Simulation summary

At the transition-state theory on optB88-vdW//r2SCAN+rVV10 level, the reaction C4H9S* → C4H8 + SH* at a full inhibitor layer of butanethiol (bound by BuSH → C4H9S* + ½ H2; 5.6 per nm²) on bare Cu(110) (1.08 nm² cell) (remark: r2SCAN+rVV10 missed its lab check on layers' densities and losses; other bonds change too; with estimated vibrations) shows an Arrhenius activation energy in the forward direction at 250 °C of 1.58 eV and a log10 of the forward rate constant in s⁻¹ at 250 °C of -1.7. According to transition-state theory on optB88-vdW//r2SCAN+rVV10, the reaction C5H10F3OSi* + H* → C5H11F3OSi at a full inhibitor layer of (dimethylamino)dimethyl(3,3,3-trifluoropropyl)silane (bound by SiMe2(C2H4CF3)(NMe2) + H* → SiC5H10F3* + C2H7N; 1.7 per nm²) on amorphous HfO2 with 6.7×10¹⁴ OH/cm² (1.19 nm² of surface per supercell) (remark: r2SCAN+rVV10 missed its lab check on layers' densities and losses; one patch of a glass that a learned potential made) has an Arrhenius activation energy in the forward direction at 250 °C of 0.67 eV, a log10 of the forward rate constant in s⁻¹ at 250 °C of 6.3, an Ea for desorption of the gaseous product (Arrhenius, 250 °C) of 1.62 eV and a base-10 logarithm of the product desorption rate constant in s⁻¹ at 250 °C of 3.9. According to transition-state theory on r2SCAN+rVV10, the reaction C4H12NSi* → CH3* + C3H9NSi* at a full inhibitor layer of bis(dimethylamino)dimethylsilane (bound by SiMe2(NMe2)2 → SiC4H12N* + C2H6N*; 1.1 per nm²) on bare TiN(100) (1.78 nm² cell) (remark: this method missed its lab check on layers' densities and losses; with estimated vibrations) has an Arrhenius activation energy in the forward direction at 250 °C of 1.69 eV, a log10 of the forward-reaction A-factor (in 1/s) at 250 °C of 13.0, a log10 of the forward rate constant in s⁻¹ at 250 °C of -3.3 and a log10 of the forward turnover frequency in s⁻¹ at 250 °C, neglecting the reverse reaction of -3.3. At the transition-state theory on r2SCAN+rVV10 level, the reaction C12H28NSi* → CH2* + C11H26NSi* at a full inhibitor layer of (dimethylamino)dimethyl(octyl)silane (bound by SiMe2(nOct)(NMe2) → SiC12H28N* + ½ H2; 1.9 per nm²) on bare (0001) face of ruthenium (1.57 nm² of surface per supercell) (remark: this method missed its lab check on layers' densities and losses; some of the layer's molecules broke further as it was packed; the reference surface relaxed to a lower form; with estimated vibrations) shows an Arrhenius activation energy in the forward direction at 250 °C of 0.29 eV, a log10 of the forward-reaction A-factor (in 1/s) at 250 °C of 13.1, a log10 of the forward rate constant in s⁻¹ at 250 °C of 10.3 and a log10 of the forward turnover frequency in s⁻¹ at 250 °C, neglecting the reverse reaction of 10.3.